(101)-oriented Mo₃Ta surface (P4/mmm, #123)
functional: r²SCAN
vacuum work function: 4.2 eV

PtIrTeSe3 (P2/m)
functional: r²SCAN
theoretical density: 9.09 g/cm^3
energy above the convex hull of competing phases: 40 meV/atom
cohesive energy (E_coh): 4.17 eV per atom

clinopyroxene zinc metasilicate (C2/c, #15)
functional: r²SCAN
incompressibility: 87 GPa
experimental value: bulk modulus = 75 GPa (clinopyroxene HT-C2/c)

ordered In₀.₅Ga₀.₅As₀.₅P₀.₅ (Pmm2, #25)
functional: HSE
calculated min. direct gap: 1.08 eV

Au₄HfLu (P4/mmm, #123), gap: HSE06, wavelength: 273, period: 110, width: 33, height: 165
functional: Meep, on r²SCAN
polarization extinction ratio (PER) of the wire grid at 273 nm: 37.4 dB
WGP transmittance at 273 nm: 43 %

Re₃W₄CN₂ (P3m1, #156)
functional: r²SCAN
theoretical density: 18.19 g/cm^3
energy above the convex hull of competing phases: 19 meV/atom
cohesive energy (E_coh): 7.39 eV per atom
N(EF): 0.33 per eV per atom

calcite-type gallium orthoborate (R3̄c, #167), temperature: 300
functional: r²SCAN
lattice thermal conductivity along the c axis at 300 K (BTE, r2SCAN): 17.52 W m⁻¹ K⁻¹

(100)-oriented Y₂Lu₂C₃ surface (I2₁3, #199)
functional: r²SCAN
remark: may be polar
surface energy per unit area: 1.7 J/m2